## C12H17NO4S (#4)
r2SCAN+rVV10 results
NN C–H separation: 1.09 angstrom
NN C–O separation: 1.21 angstrom
NN O–S separation: 1.44 angstrom
NN C–N separation: 1.45 angstrom
first-neighbor distance r(C–C): 1.51 angstrom